Calculated properties

At the r2SCAN+U+rVV10 level, Cs<sub>3</sub>Cu<sub>2</sub>CdCl<sub>9</sub> [C2/m, #12] shows an average volume per atom of 26 Å³/atom.

At the r2SCAN+U level, Ag<sub>3</sub>CuF<sub>8</sub> [C222, #21] shows an average volume per atom of 16 Å³/atom.

According to r2SCAN+rVV10, PbAl2Cl8 [C2/c] has an average volume per atom of 27 Å³/atom.

At the DFT-r2SCAN level, Sc<sub>4</sub>RhBi [P2<sub>1</sub>/m, #11] shows an average volume per atom of 22 Å³/atom.

According to DFT-r2SCAN, Mn<sub>5</sub>S<sub>8</sub> [F-43m, #216] has an average volume per atom of 19 Å³/atom.

According to DFT-r2SCAN, Ca<sub>2</sub>Au<sub>3</sub>In [Fmmm, #69] has an average volume per atom of 23 Å³/atom.

At the DFT-r2SCAN level, HfTi6Nb [Amm2] shows an average volume per atom of 18 Å³/atom.

According to DFT-r2SCAN, Sc<sub>3</sub>IrAg [Cmcm, #63] has an average volume per atom of 19 Å³/atom.